h-BN (P63/mmc), +0.75% uniaxial strain along [1-100]
functional: LDA
mean electron effective mass: 0.53 electron masses

BaSrZrTiO<sub>6</sub> (#25), ε_[001] = +1.5%, uniaxial
functional: PBEsol
mean electron effective mass: 0.63 electron masses

Ga$_2$InAlO$_6$ (P-3m1)
functional: PBE
mean electron effective mass: 0.24 electron masses

KMgSb (#129)
functional: GLLB-SC
mean electron effective mass: 0.31 electron masses

Mg<sub>6</sub>ZnSe<sub>7</sub> (#166)
functional: PBEsol+D3(BJ)
mean electron effective mass: 0.32 electron masses

LaYSc<sub>2</sub>O<sub>6</sub> (#164), strained +3.6% in shear between [11-20] and [0001]
functional: PBEsol
mean electron effective mass: 0.95 electron masses

Ge3SiO8 (C2/m), -1% uniaxial strain along [001]
functional: r²SCAN
mean electron effective mass: 0.31 electron masses

Pb<sub>2</sub>ZrTiO<sub>6</sub> (PZT 50/50) (#99), biaxially strained by +2.4% in the (110) plane
functional: r²SCAN
remark: doubtful
mean electron effective mass: 0.81 electron masses